DFT results

compound; space group; theory; result
C₂₄H₂₂N₄O₆; P-1; r²SCAN+rVV10; volume 9.0 Å³/atom
C12 Cr8 La20 Te7; Fm-3m; HSE06; calculated band gap 0.00 eV
Ni1 O11 P4; P2₁/c; r²SCAN+U; mean electron mass 8.20 m_e
ordered Sr₂.₅Ca₁.₅Co₃FeO₁₂; P1; r²SCAN+U; net moment 0.65 μB/atom
As2 Ba1 Mg1 Sn1; Cmc2₁; r²SCAN+rVV10; "electrons per atom (filled shells, Ba 5p) 6.0; band centre from the valence band top (filled shells, Ba 5p) -13.43 eV; electrons per atom (filled shells, Sn 5s) 1.7; band centre from the valence band top (filled shells, Sn 5s) -6.35 eV; electrons per atom (filled shells, Sn 5p) 2.4; electrons per atom (filled shells, As 4s) 1.7"
BaPt4Ge4; I4/m; r2SCAN; "wavelength (dip in reflectance) 740 nm; reflectance (dip in reflectance) 45 %"
Ca2 Pd1 Si2; P4/mbm; r2SCAN; states at the Fermi level 0.22 per eV per atom
Ba2 F1 La3 O12 Si3; P6₃/m; r2SCAN; "electron density of states mass 12 m_e; effective density of conduction states at 300 K 1e+21 per cm³; distance to the next conduction band 0.00 eV; hole mass 5.1 m_e; hole density of states mass 4.9 m_e; effective density of valence states at 300 K 2.8e+20 per cm³"
Sc6 Te8 Y1; Fm-3m; r²SCAN+rVV10; "mean Bader basin volume (Y) 16.2 Å³; mean Bader basin volume (Sc) 12.4 Å³; mean Bader basin volume (Te) 38.9 Å³"
Bi1 F5 Sr1; C2/c; r2SCAN; "gap slope with pressure 12.5 meV/GPa; calculated gap slope with log volume -0.92 eV; calculated least direct gap slope with log volume -0.92 eV; hydrostatic bulk modulus 73.0 GPa"
F8 K2 Np1 Sr1; Pmmm; r2SCAN; site moments (Np) 2.60 μB
Co2 Ir1 Mo1; Cmcm; r2SCAN; "electrons per atom (filled shells, Mo 4d) 5.3; band centre from the Fermi level (filled shells, Mo 4d) -3.39 eV; electrons per atom (filled shells, Co 3d) 7.8; band centre from the Fermi level (filled shells, Co 3d) -2.35 eV; electrons per atom (filled shells, Ir 5d) 7.9; band centre from the Fermi level (filled shells, Ir 5d) -3.73 eV"
O2 Sb1 Se2 Sr2; C2/m; r2SCAN; energy of formation -1.92 eV/atom
Al1 Pt1 Sr1; Pbcm; r2SCAN; energy of formation -0.93 eV/atom
Li3 Mg2 Nb1 O6; Fddd; HSE06; "calculated least direct gap 5.26 eV; calculated band gap with spin-orbit coupling 5.26 eV"
MgCr2Te4; Fd-3m; r²SCAN+rVV10; energy of formation -0.60 eV/atom
Cs1 Rb2 Sb1 Se4; I-4; r²SCAN+rVV10; volume 41.8 Å³/atom
Cl1 Te2 Tl5; I4/mcm; r²SCAN+rVV10; "bulk over shear modulus 2.22; longitudinal sound speed 2.23 km/s; transverse sound speed 1.18 km/s; mean sound speed 1.32 km/s; Debye temperature 124 K; minimum lattice thermal conductivity 0.25 W/(m K)"
Zr5Rh6In; Immm; r2SCAN; "wavelength (dip in reflectance) 500 nm; reflectance (dip in reflectance) 41 %"
RbKPtP2; Cmcm; r²SCAN+rVV10; "electron mass (along a) 0.49 m_e; electron mass (along c) 2.0 m_e; electron mass (along b) 4.5 m_e"
Ag2 Al1 Au1; P4/nmm; r2SCAN; "wavelength (dip in reflectance) 630 nm; reflectance (dip in reflectance) 72 %"
ordered Sc₂Ge₀.₇₅Si₀.₂₅Te; R-3m; r2SCAN; "electrons per atom (filled shells, Si 3p) 3.4; band centre from the Fermi level (filled shells, Si 3p) -1.64 eV; electrons per atom (filled shells, Te 5s) 1.7; band centre from the Fermi level (filled shells, Te 5s) -11.84 eV; electrons per atom (filled shells, Te 5p) 4.7; band centre from the Fermi level (filled shells, Te 5p) -3.46 eV"
Ca2 Pt3 Si5; Ibam; r2SCAN; calculated band gap with spin-orbit coupling 0.00 eV
Cu1 O3 Ra2; Immm; r2SCAN; "electron density of states mass 3.2 m_e; effective density of conduction states at 300 K 1.4e+20 per cm³; distance to the next conduction band of its spin 1.10 eV; hole mass 0.62 m_e; hole density of states mass 1.9 m_e; effective density of valence states at 300 K 6.6e+19 per cm³"
K1 Ni1 O4 Pa1; Imma; r²SCAN+U; distance to the next valence band of its spin 0.00 eV
La4 Sn1 Te3; I4/mmm; r²SCAN+rVV10; "colour CIELAB (L*) 63; colour CIELAB (a*) 0.00; colour CIELAB (b*) 7; colour CIELAB (C*) 7"
Ag2 Br8 Ta1; P2/m; r²SCAN+rVV10; "mean Bader charge (Ag) 0.59 e; mean Bader charge (Ta) 2.30 e; mean Bader charge (Br) -0.43 e"
Cu3 F7 Zn1; R3m; r2SCAN; site moments (Cu) 0.55 μB
Ca1 O6 Sr2 Ta1; P2₁/c; r2SCAN; bulk modulus 116 GPa
Au13 Pt2; P-1; r2SCAN; states at Fermi level with spin-orbit coupling 0.30 per eV per atom
Cu2 Pt1 Sn1; Pmmn; r2SCAN; "interband ε2 (3 eV) 12; interband ε2 (5 eV) 7.3"
Ag1 Zn7; Fm-3m; r2SCAN; energy of formation 0.03 eV/atom